Within r2SCAN+rVV10, the etch step CH2F2(g) → CH2F (on 1 O) + F (on 1 Zr) (CH2F2 breaking its C-F bond) on ZrO2(-111) (monoclinic, clean surface) (supercell cross-section 1.33 nm²) (remark: not checked against measurements) is found to have an activation barrier relative to the adsorbed reactants of 1.40 eV, a transition-state energy minus the sum of the isolated reactant energies of 0.57 eV, an Ea,rev of 2.69 eV and an overall energy barrier (largest rise from any state to a later one) of 1.40 eV. Within HSE06-D3(BJ)//r2SCAN+rVV10 with a ωB97M-V cluster correction, the etch step (*Ge)2(*GeH)SiF + HF(g) → (*Ge)(*GeH)SiF2 + *GeH (HF breaking the Si-Ge back bond) on Si0.5Ge0.5(100)(2×1) with two H per dimer (one on each atom) (site: Si, initial bonds: F 1.61 Å, Ge 2.38 Å, Ge 2.39 Å, Ge 2.45 Å, bond broken: 2.39 Å, cell area: 1.22 nm²) (remark: r2SCAN+rVV10 missed its lab check on barriers; one random arrangement of the alloy) is found to have an activation barrier relative to the adsorbed reactants of 1.66 eV, a transition-state energy minus the sum of the isolated reactant energies of 1.32 eV and an Ea,rev of 2.12 eV. Within HSE06-D3(BJ)//r2SCAN+rVV10 with a CCSD(T) cluster correction, the etch step (*O)3ZrF + HF(g) → (*O)2ZrF2···*OH (HF adding across the Zr-O back bond; Zr in place of the reacting Si atom) on single-silanol-terminated (101) surface of α-cristobalite SiO2 with a hydroxyl density of 4.9 nm⁻² (supercell cross-section 1.63 nm²) (remark: r2SCAN+rVV10 missed its lab check on barriers; a lower adsorbed state, with the proton already passed, may exist; a lower path may exist) is found to have an activation barrier relative to the adsorbed reactants of 0.48 eV. Within r2SCAN+rVV10, the reaction Si-CH3 + NH3 → Si-NH2 + CH4 of one molecule with one Si-CH3 bond in a-SiCN:H with 39 at.% H (modeled as Si36N22C28H54) (a single typical 1.87 Å bond between the attacked Si (bound to 2 N, 2 C) and the leaving C (bound to 3 H, 1 Si, angles to the bond 107°, 111°, 115°)) (remark: barely checked against measurements; the glass is a bond-switching model; other bonds change too; probably about 0.2 eV too low, to judge by coupled cluster on molecules; includes the molecule's move from another atom, where it may react more easily) is found to have a reaction barrier measured from the molecule's most stable state beside the bond of 1.38 eV. The reaction O-H* + WF6 → O-WF5* + HF (first ligand exchange) on (0001)-oriented α-Al2O3 with a hydroxylated surface, 15.3 bridge-bonded OH per nm² (periodic surface cell, 1.37 nm²) was studied in r2SCAN+rVV10 (remark: this method missed its lab check on barriers), where its activation barrier from an intermediate equals 0.50 eV, its ΔE‡ measured from the infinitely separated reactants equals -0.71 eV, its reverse activation energy from an intermediate equals 0.72 eV and its overall kinetic barrier for reaction and desorption (largest cumulative climb between any state and a later one) equals 0.93 eV. The etch step (*N)2SnF2 + HCl(g) → (*N)SnClF2 + *NH (HCl breaking the Sn-N back bond; once the site has reacted with 1 HF; Sn in place of the reacting Si atom; the site also has a dative bond to *NH2) on β-Si3N4(0001) with NH2 and NH coverages of 6.0 and 6.0 nm⁻² (supercell cross-section 1.50 nm²) was studied in rev-vdW-DF2//r2SCAN+rVV10 (remark: r2SCAN+rVV10 missed its lab check on barriers; a higher saddle may lie on the way; a lower adsorbed state, with the proton already passed, may exist; a proton is already shared or passed in the adsorbed state), where its activation barrier relative to the adsorbed reactants equals 2.86 eV. The reaction O-H* + SiMe3(NMe2) → O-SiMe3* + HNMe2 (first ligand exchange) on GaAs(110) with full OH coverage of the surface Ga sites and full H coverage of the surface As sites (one per site) (periodic surface cell, 1.35 nm²) was studied in HSE06-D3(BJ)//r2SCAN+rVV10 (remark: r2SCAN+rVV10 missed its lab check on barriers), where its activation barrier relative to the adsorbed state equals 0.83 eV, its ΔE‡ measured from the infinitely separated reactants equals 0.05 eV, its reverse reaction barrier relative to the adsorbed product state equals 1.57 eV and its overall kinetic barrier for reaction and desorption (largest cumulative climb between any state and a later one) equals 0.83 eV. Within r2SCAN+rVV10, the reaction O-H* + O-Hf(NMe2)3* → (O)2Hf(NMe2)2* + HNMe2 (later ligand exchange; following O-H* + Hf(NMe2)4 → O-Hf(NMe2)3* + HNMe2; the grafted Hf is bonded to two O of the surface) on monoclinic HfO2(-111) ALD starting surface with 2.3 terminal hydroxyls and 2.3 bridging hydroxyls (OH) per nm² (periodic surface cell, 1.31 nm²) (remark: this method missed its lab check on barriers) is found to have a forward reaction barrier, Ea,fwd of 1.36 eV, a reverse reaction barrier relative to the adsorbed product state of 0.71 eV and an overall kinetic barrier for reaction and desorption (largest cumulative climb between any state and a later one) of 1.82 eV. Within rev-vdW-DF2 on r2SCAN+rVV10 geometries, the reaction Si-O + H2O → Si-OH + H-O of one molecule with one Si-O bond in MgSiO3 glass (local environment of one typical 1.62 Å bond: 4 O around the attacked Si, 1 Si and 2 Mg around the leaving O, whose remaining bonds make 98° and 130° with that bond) (remark: barely checked against measurements; a learned potential made the glass; other bonds change too; probably about 0.2 eV too low, to judge by coupled cluster on molecules; the search is unsure in glasses with a metal; includes the molecule's move from another atom, where it may react more easily; the attacked bond doesn't fully break) is found to have a reaction barrier measured from the molecule's most stable state beside the bond of 2.89 eV. Within rev-vdW-DF2//r2SCAN+rVV10, the reaction Si-H* + MoO2Cl2 → Si-MoO2Cl* + HCl (ligand exchange on a hydrogen-ended surface) on 4H-SiC(0001), with one H on each top Si atom (periodic surface cell, 0.98 nm²) (remark: not checked against measurements; a spin crossing wasn't calculated; on the hexagonally stacked one of this polytype's two terraces; the saddle covers only part of the step) is found to have an activation barrier relative to the adsorbed state of 1.09 eV and a ΔE‡ measured from the infinitely separated reactants of 0.85 eV. Within HSE06-D3(BJ)//r2SCAN+rVV10, the reaction OH* + BuSH → SBu* + H2O (BuSH = butanethiol) on amorphous WO3 with an OH density of 4.1 nm⁻², as a model of native W oxide (simulation cell cross-section 1.46 nm²) (remark: r2SCAN+rVV10 missed its lab check on barriers; from a constrained structure, not a true saddle; one patch of a glass that a learned potential made) is found to have an activation energy from the adsorbed state of 1.52 eV and a transition-state level, with the zero of energy at the separated reactants of 0.51 eV. The reaction [C2H3O2]* + MoOCl4 → Cl* + [C2H3O2]MoOCl3* at a full inhibitor layer of acetic acid (bound by AcOH → C2H3O2* + ½ H2; 7.4 per nm²) on clean W(110) surface (simulation cell cross-section 1.48 nm²) was studied in rev-vdW-DF2//r2SCAN+rVV10 (remark: not checked against measurements; from a constrained structure, not a true saddle; its electronic state is in doubt; the adsorbed precursor is ionized, so this holds only at about one per cell), where its activation energy from the adsorbed state equals 4.34 eV. The reaction Mo(PhEt)2 → C16H19Mo* + H* (by C-H scission; Mo(PhEt)2 = bis(ethylbenzene)molybdenum) at a full inhibitor layer of pyridine (bound by pyridine → C5H4N* + ½ H2; 4.6 per nm²) on clean Mo(110) surface (simulation cell cross-section 1.54 nm²) was studied in rev-vdW-DF2//r2SCAN+rVV10 (remark: not checked against measurements), where its activation energy from the adsorbed state equals 2.01 eV. Within rev-vdW-DF2//r2SCAN+rVV10, the reaction BH2* + H* → BH* + H2(g) (elimination from an adsorbed fragment; the group's H leaves with the other site's H, and its B atom bonds to that site) at two bonded surface atoms (Si-BH2 and Si-H) on otherwise H-covered Si(110) (1.25 nm² cell) (remark: not checked against measurements; an unconfirmed saddle) is found to have a barrier height ΔE‡ of 1.89 eV and a reverse barrier height measured from the adsorbed product state of 0.17 eV. Within r2SCAN+rVV10, the reaction O-H* + TaCl5 → O-TaCl4* + HCl (first ligand exchange) on amorphous Ta2O5 with 4.7 OH/nm² (periodic surface cell, 1.27 nm²) (remark: this method missed its lab check on barriers; one patch of a glass that a learned potential made; other bonds change too) is found to have an activation barrier relative to the adsorbed state of 0.58 eV, a ΔE‡ measured from the infinitely separated reactants of -1.97 eV, a reverse activation energy from an intermediate of 0.06 eV and an overall kinetic barrier for reaction and desorption (largest cumulative climb between any state and a later one) of 1.08 eV. The reaction Mo(CO)6 → Mo(CO)5* + CO on wurtzite-structure (B4) CoO(0001) with 5.7 bridging OH per nm², standing in for the native oxide of cobalt (simulation cell cross-section 1.40 nm²) was studied in rev-vdW-DF2//r2SCAN+rVV10 (remark: r2SCAN+rVV10 missed its lab check on barriers; this method nearly closes the oxide's gap), where its activation energy from the adsorbed state equals 0.77 eV and its transition-state level, with the zero of energy at the separated reactants equals 0.39 eV.